{"compound": "amorphous InGaZnO4 of low density (5.53 g/cm³)", "system": "In atom (bonded to 5 O; to 6 O without the defect; 2.64 Å from the defect) at an O vacancy (charge +2; the missing O was bonded to 2 In, 1 Ga and 1 Zn; nearest metals Ga at 2.2 Å, In at 2.3 Å, In at 2.6 Å, Zn at 3.7 Å and Zn at 3.7 Å)", "method": "r2SCAN", "remark": "not checked against measurements; a learned potential made the glass; includes a lasting rearrangement of the glass; without the cell's charged background, about 0.2 eV higher per unit of positive charge; with the core hole its sign may differ", "initial-state In 1s binding-energy shift (relative to its element's mean in the defect-free film) [eV]": -0.07, "initial-state In 1s binding-energy shift (relative to the same atom without the defect) [eV]": 0.15}
{"compound": "amorphous Si3N4 surface with 4.3 NH2 nm⁻² and 4.3 NH nm⁻²", "system": "reaction N-H* + HfCp(NMe2)3 → N-Hf(C5H5)(NMe2)2* + HNMe2 (HfCp(NMe2)3 = (cyclopentadienyl)tris(dimethylamido)hafnium) at a full inhibitor layer of butanoic acid (bound by nPrCOOH + NH2* → C4H7O2* + NH3; 4.3 per nm²), at a gas pressure of 10 Pa, in a 1.16 nm² simulation cell", "method": "transition-state theory on r2SCAN+rVV10", "remark": "not checked against measurements; from a constrained structure, not a true saddle; its edge-sharing tetrahedra may be unusually reactive; one patch of a glass that a learned potential made; the slab has a lower form; with estimated vibrations", "Arrhenius activation energy of the reaction from the adsorbed state (250 °C) [eV]": 5.46, "log10 of the prefactor of the reaction from the adsorbed state in s⁻¹ (250 °C)": 11.0, "log10 of the rate constant of the reaction from the adsorbed state in s⁻¹ (250 °C)": -41.7, "log10 of the reaction probability per collision (250 °C)": -53.4}
{"compound": "α-Al2O3 (surface orientation (0001), no adsorbates)", "system": "ordered monolayer of the phosphonic acid C4H11O3P (R-PO(OH)2 → RPO3H* + H*, R = butyl, H* on a surface anion), 2.56 molecules per square nanometre, with 1 in the computational cell", "method": "BEEF-vdW on rev-vdW-DF2 geometries", "remark": "not checked against measurements; protons moved, so the layer isn't quite the equation's product; includes a rearrangement of the surface", "reaction energy per molecule (from the uncoated surface and the gas, negative if favourable) [eV]": -4.25}
{"compound": "Al-doped polar orthorhombic HfO2 (Pca2₁) with Al on 6.25% of cation sites and charge-compensating vacancies on 1.56% of O sites", "system": "biaxially strained (0%) (111) film, one Hf30Al2O63 special quasi-random supercell, monodomain state, direction 1 the long axis and direction 3 the polar axis, with P measured from fluorite", "method": "r2SCAN+rVV10", "remark": "not checked against measurements", "elastic constant C11 [GPa]": 336, "elastic constant C22 [GPa]": 400, "elastic constant C33 [GPa]": 406, "elastic constant C23 [GPa]": 133, "elastic constant C13 [GPa]": 98, "elastic constant C12 [GPa]": 130}
{"compound": "diamond cubic Si", "space_group": "Fd-3m, #227", "system": "diffusion of the As_Si-V_Si complex, path: the lowest for long-range travel, charge -1", "method": "PBEsol", "remark": "a change of spin could lower the barrier", "migration barrier [eV]": 0.93}
{"compound": "Si0.5Ge0.5(100)-(2×1), with one Cl on each dimer atom", "system": "etch step (*Ge)(*Si)SiCl2 → the surface without it + SiCl2(g) (SiCl2 leaving; once the site has reacted with 1 Cl2), 1.22 nm² cell", "method": "rev-vdW-DF2//r2SCAN+rVV10", "remark": "not checked against measurements; includes the strain of a crowded layer; one random arrangement of the alloy", "reaction energy (to the adsorbed products, before desorption) [eV]": 1.19}
{"compound": "gas-phase reaction AsBr2 → AsBr + Br", "method": "ωB97M(2)//PBE0-D3(BJ)", "bond dissociation enthalpy at 298 K [kJ/mol]": 250.7}
{"compound": "F + Fe system (two neutral atoms in free space)", "system": "lowest-lying state found, unrestricted orbitals", "method": "scalar-relativistic r2SCAN", "net number of unpaired spins (0.125 Å apart)": 1, "net number of unpaired spins (0.15 Å apart)": 3, "net number of unpaired spins (0.2 Å apart)": 3, "net number of unpaired spins (0.25 Å apart)": 1, "net number of unpaired spins (0.3 Å apart)": 1, "net number of unpaired spins (0.35 Å apart)": 1}
{"compound": "O_N in a stack of (010)-oriented m-HfO2 between (001)-oriented TiN electrodes", "system": "6-fold Ti-coordinated site in the electrode, 4.2 Å from interface 2, 9.4×10¹³ cm⁻²", "method": "r2SCAN", "remark": "one site in one model; not checked against measurements", "formation energy at the electrode's Fermi level (against O2 molecules and N2 molecules) [eV]": -1.75}
{"compound": "gas-phase reaction BH2(OiPr) → BH2 + OiPr", "method": "ωB97M-V//PBE0-D3(BJ)", "remark": "not checked against measurements", "bond dissociation enthalpy at 298 K [kJ/mol]": 596.3, "Gibbs energy of reaction at 298 K and 1 bar [kJ/mol]": 546, "Gibbs energy of reaction at 500 K and 1 bar [kJ/mol]": 510, "Gibbs energy of reaction at 700 K and 1 bar [kJ/mol]": 475}
{"compound": "dried amorphous SiO2 surface with strained, exposed Si and a free OH density of 1.4 nm⁻²", "system": "C atom (bonded to 3 H and C; one of 2 alike) of intact adsorbed AlMe2(OiPr), at a coverage of 0.69/nm²", "method": "HSE06 ΔSCF on r2SCAN+rVV10 geometries", "remark": "its lab check passed, but had no case like this; one small patch, and a learned potential made the glass; the surface is metastable, as it has a lower form; at best metastable, as a reacted form is lower", "core-level C 1s binding energy (from the vacuum level of the adsorbate-free surface, calibrated to one measured line) [eV]": 290.92}
{"compound": "amorphous HfO2 with 6.7 OH per nm²", "system": "H2 adsorbed on a full inhibitor layer of butanethiol (bound by BuSH + OH* → C4H9S* + H2O; 3.3 per nm²), 1.19 nm² cell", "method": "r2SCAN+rVV10", "remark": "one patch of a glass that a learned potential made", "change in the cell's dipole moment on adsorption (positive if its positive end points outward) [e Å]": 0.04, "zero-point correction to the adsorption energy [eV]": 0.05, "harmonic entropy of adsorption (250 °C, 1 bar) [J/(mol K)]": -71}
{"compound": "gaseous ClF4", "system": "name: chlorine tetrafluoride", "method": "ωB97M-V//ωB97X-D3(BJ)", "F 2p share of the extra electron's orbital in the relaxed anion [%]": 81, "Cl 3s share of the extra electron's orbital in the relaxed anion [%]": 16, "root-mean-square radius of the extra electron's orbital in the relaxed anion [Å]": 1.9}
{"compound": "amorphous mixed oxide of indium, gallium and zinc in the atomic proportions 1:1:2", "system": "Ga atom (bonded to 4 O at 1.82 to 1.91 Å), no defects, quench #5", "method": "r2SCAN", "remark": "such values missed their lab check; a learned potential made the glass", "quadrupole coupling C_Q of ⁷¹Ga [MHz]": 17.4, "field-gradient asymmetry η": 0.80}
{"compound": "Be + Ge system (two neutral atoms in free space)", "system": "zero of energy at infinitely separated atoms, lowest electronic state obtained", "method": "scalar-relativistic ωB97M-V", "remark": "not checked against measurements", "interaction energy (0.8 Å apart) [eV]": 62.12, "interaction energy (0.9 Å apart) [eV]": 40.61, "interaction energy (1 Å apart) [eV]": 27.45, "interaction energy (1.1 Å apart) [eV]": 18.92, "interaction energy (1.2 Å apart) [eV]": 13.21, "interaction energy (1.3 Å apart) [eV]": 8.900}
{"compound": "regular In-O bond near the a-Al2O3/a-InGaZnO4 interface", "system": "3.3 Å into the amorphous InGaZnO4 from interface 2, total charge 0, reaction: In-O + H2 → In-H + H-O", "method": "RPBE", "remark": "one path at one site in one model; may include a change elsewhere in the stack; the products have a lower arrangement; not checked against measurements", "energy of the final state relative to the neutral site alone and H2 in the gas [eV]": 1.58}
{"compound": "alpha-GaN", "system": "Li at the Ga position, charge 0, spin 1, about Cs symmetry, nucleus: Ga with 4 N at 1.89 to 1.97 Å, 3.86 Å from the atom with the most spin, mean of 2 alike", "method": "DD-PBE0 on HSE06 geometries", "remark": "the isotropic part lacks core polarization", "isotropic ⁶⁹Ga hyperfine coupling a [MHz]": -6.77, "axial ⁶⁹Ga hyperfine coupling b (A∥ = a + 2b) [MHz]": 0.23}
{"compound": "bare C54-phase TiSi2(001)", "system": "bis(2,4-dimethylpentadienyl)ruthenium adsorbed, lateral cell area: 1.57 nm²", "method": "optB88-vdW//r2SCAN+rVV10", "remark": "not checked against measurements; crowded by its periodic images; includes a rearrangement of the surface; the adsorbed molecule has a nearly broken bond; the slab has a lower form", "molecular adsorption energy (negative if bound) [eV]": -3.57}
{"compound": "CH3CNCH3 adsorbed on Sc/Si-terminated ScSi(010) (axes c < a < b)", "method": "r2SCAN+rVV10//rev-vdW-DF2", "remark": "the same calculation in rev-vdW-DF2 missed its lab check; the program warned about an electronic state", "formation energy (against CH4(g), NH3(g) and H2(g)) [eV]": 2.67}
{"compound": "monoclinic HfO2(001) film on an amorphous SiO2 substrate", "system": "O atom (bonded to 3 Hf at 2.06 to 2.16 Å; 3.5 Å from the defect's centre; 3.1 Å into the monoclinic HfO2 from the interface) at an O vacancy with added 2 H (charge +2; 0.9 Å into the monoclinic HfO2 from the interface) in a stack", "method": "PBEsol ΔSCF on HSE06 geometries", "remark": "atoms' shifts narrowly missed their lab check; one small model of the interface", "core-level O 1s binding-energy shift (relative to the mean line inside the monoclinic HfO2 without the defect) [eV]": 0.61, "initial-state part of the O 1s shift (relative to the mean line inside the monoclinic HfO2 without the defect) [eV]": 0.65, "final-state (screening) part of the O 1s shift (relative to the mean line inside the monoclinic HfO2 without the defect) [eV]": -0.04}
{"compound": "Ti_Zr substitutional defect in the TiN(001)/m-ZrO2(010)/TiN(001) heterostructure with 5.5 O/nm² in excess", "system": "interface 1, m-ZrO2 side, 3.1 Å from the electrode's surface plane, site bonded to 7 O, 9.2×10¹³ /cm²", "method": "HSE06", "remark": "one site in one model", "number of Bader electrons that the electrode gains from the defect": -0.09, "Bader charge of the Ti atom [e]": 2.41}
{"compound": "CH3CH(CH)NC(CH3)NCH(CH3)CH3(a) → CH3CH(CH3)NC(CH3)N(a) + CH3CHCH(a), CoAl(110), Al/Co termination", "method": "harmonic transition-state theory on optB88-vdW//rev-vdW-DF2", "remark": "the same calculation in rev-vdW-DF2 missed its lab check on barriers; the program warned about an electronic state", "log10 of the forward rate constant in s⁻¹ (200 °C)": 5.6, "log10 of the forward rate constant in s⁻¹ (300 °C)": 7.0, "log10 of the forward rate constant in s⁻¹ (400 °C)": 8.0, "log10 of the backward rate constant in s⁻¹ (300 °C, per site at unit coverages)": -0.9}
{"compound": "Ir", "space_group": "Fm-3m, #225", "system": "P–vacancy complex, relative to the vacancy-free host, P adjacent to 12 Ir, PH3 as P source and H2 as by-product", "method": "r2SCAN", "remark": "not checked against measurements", "solution energy (without zero-point energy) [eV]": 1.28, "solution energy (with zero-point energy) [eV]": 1.07}
{"compound": "gas-phase addition of H2 to MoOF4 to form MoH(OH)F4", "method": "ωB97M-V//ωB97X-D3(BJ)", "remark": "not checked against measurements", "reaction enthalpy at 298 K [kJ/mol]": 120.2, "Gibbs energy of reaction at 100 °C and 1 bar [kJ/mol]": 159.9, "Gibbs energy of reaction at 200 °C and 1 bar [kJ/mol]": 171.0, "Gibbs energy of reaction at 300 °C and 1 bar [kJ/mol]": 182.3, "Gibbs energy of reaction at 400 °C and 1 bar [kJ/mol]": 193.7}
{"compound": "amorphous TiO2 surface with an OH density of 4.1 nm⁻²", "system": "reaction O-H* + MoCl5 → O-MoCl4* + HCl at a full inhibitor layer of (dimethylamino)trimethylsilane (bound by SiMe3(NMe2) + H* → SiC3H9* + C2H7N; 3.4 per nm²), less one molecule per cell,, lateral cell area: 1.46 nm²", "method": "rev-vdW-DF2//r2SCAN+rVV10", "remark": "not checked against measurements; one patch of a glass that a learned potential made", "transition-state energy (relative to the separated reactants) [eV]": -0.03, "activation barrier (from the adsorbed state) [eV]": 0.71, "shift of the transition-state energy by the inhibitor (inhibited less uninhibited surface, each at its best site) [eV]": 0.67, "reaction energy (from the separated reactants to the adsorbed products) [eV]": -1.19, "reaction energy (from the separated reactants to the separated products) [eV]": -0.91}
{"compound": "crystalline InAs (F-43m) containing 6.25 Ge_In impurities per hundred In sites (1.1×10²¹ cm⁻³)", "system": "ordered neutral dopants, undoped-host lattice (r2SCAN+rVV10), site sym. -43m", "method": "r2SCAN", "remark": "not checked against measurements", "mean nearest-neighbor distance of Ge [Å]": 2.534, "displacement of Ge from the lattice site [Å]": 0.00, "mean nearest-neighbor distance of the replaced atom in the undoped host [Å]": 2.634}
{"compound": "clean W(110)", "system": "reaction AlMe3 → C3H8Al* + H* (by C-H scission; AlMe3 = trimethylaluminium) at a full inhibitor layer of butanethiol (bound by BuSH → C4H9* + S* + ½ H2; 2.7 per nm²), at a gas pressure of 10 Pa, in a 1.48 nm² simulation cell", "method": "transition-state theory on rev-vdW-DF2//r2SCAN+rVV10", "remark": "not checked against measurements; the inhibitors move aside, over an unknown barrier; with estimated vibrations", "Arrhenius activation energy of the reaction from the adsorbed state (250 °C) [eV]": 1.29, "log10 of the rate constant of the reaction from the adsorbed state in s⁻¹ (250 °C)": 0.7, "log10 of the reaction probability per collision (250 °C)": -10.4}
{"compound": "H-capped germanium (100)-(2×1) surface, one H on each atom of the dimers", "system": "reaction BuSH → SBu* + H* (by S-H scission; BuSH = butanethiol), lateral cell area: 1.28 nm²", "method": "HSE06-D3(BJ)//r2SCAN+rVV10", "remark": "r2SCAN+rVV10 missed its lab check on barriers", "activation barrier (from the adsorbed state) [eV]": 1.38, "transition-state energy (relative to the separated reactants) [eV]": 0.86}
{"compound": "Rh", "space_group": "Fm-3m", "system": "Be on Rh's site at the intrinsic stacking fault on (111)", "method": "PBEsol on r2SCAN geometries", "remark": "not checked against measurements", "segregation energy (on the site nearest the fault plane, negative if bound) [eV]": -0.185}
{"compound": "reaction Al(C2H5)(Cp)* → Al(C2H5)* + (Cp)* on Al-terminated Al3Ti(110)", "method": "RPBE//rev-vdW-DF2", "remark": "this method puts whole depositions too far uphill", "reaction energy (each species adsorbed separately) [eV]": -0.27}
{"compound": "cleavage of the SOF–O bond in gas-phase SO2F", "method": "r2SCAN-D4//ωB97X-D3(BJ)", "remark": "not checked against measurements", "bond dissociation energy at 0 K [eV]": 3.90}
{"compound": "SiHI2 on the Ni/Si-terminated NiSi(010) surface (b < a < c setting)", "method": "optB88-vdW//rev-vdW-DF2", "remark": "the same calculation in rev-vdW-DF2 missed its lab check; a bond is so stretched that an adsorbate may be little more than its pieces; some starts fell apart, so it may be short-lived", "formation energy (against HI(g), SiH4(g) and H2(g)) [eV]": -2.86}